According to r2SCAN meta-GGA, In2SnTe (P4/nmm) has a theoretical VBM–CBM gap of 0.00 eV. According to HSE06 hybrid DFT, monoclinic Ga2MgN4Sn (Pc, no. 7) has a theoretical VBM–CBM gap of 2.59 eV. At the r2SCANh level, rhombohedral CaHfN2 (R-3m, no. 166) shows a theoretical VBM–CBM gap of 1.46 eV. According to r2SCANh, tetragonal Ba24O40RhSn7 (I-4, no. 82) has a theoretical VBM–CBM gap of 1.84 eV. According to r2SCAN+U, orthorhombic CuMnO4V (Cmcm, no. 63) has a theoretical VBM–CBM gap of 1.83 eV. At the r2SCAN+rVV10 level, Hg12Be3OSe15 (P1) (no spin) shows a theoretical VBM–CBM gap of 0.21 eV. At the HSE06 hybrid DFT level, Er3CuSnS7 (P63) (remark: 4f levels left out) shows a theoretical VBM–CBM gap of 2.50 eV. According to r2SCAN meta-GGA, PrNiGe2 (Cmcm) (remark: 4f levels left out) has a theoretical VBM–CBM gap of 0.00 eV. At the HSE06 hybrid DFT level, tetragonal ordered Mg0.5Hg0.5S (P-4m2, no. 115) shows a theoretical VBM–CBM gap of 2.12 eV. According to HSE06 hybrid DFT, MgOsO4 (Cmmm) has a theoretical VBM–CBM gap of 1.71 eV. According to DD-r2SCANH with spin-orbit coupling, monoclinic BaBi2O4 (C2/m, no. 12) has a theoretical VBM–CBM gap of 4.73 eV. According to DD-r2SCANH with spin-orbit coupling, trigonal O6PbTeTi (P-31c, no. 163) has a theoretical VBM–CBM gap of 3.32 eV.